With r2SCAN, we obtain for hexagonal Cu6Ni2Pd (#187) a L* value of 84, a CIELAB a* of 1, a b* of 6 and a metric chroma C*ab of 6. With r2SCAN, we obtain for orthorhombic PdScSi2 (#63) a volume-specific absorption cross-section σ_abs/V of a small sphere in H₂O (400–700 nm) of 15 μm²/μm³ and a volume-specific absorption cross-section σ_abs/V of a small sphere in H₂O (700–1350 nm) of 5.8 μm²/μm³.